(100)-oriented Ga2Ta3 surface (#127), thickness t = 6.8 Å | DFT (PBEsol) | work function: 4.4 eV
ordered W0.25Mo0.75O3 (#8), 2D slab, 1L | DFT-LDA | cleavage energy: 0.4 J/m²